MACE-MPA-0 (machine-learned potential) run on Co2Ag2CuRu [C2/m] (remark: doubtful: the cell and its end members may not have kept one structure) finished: energy of mixing ΔE_mix (reference states: CoAgCu and CoAgRu, both in space group P2/m) = 18.64 meV per atom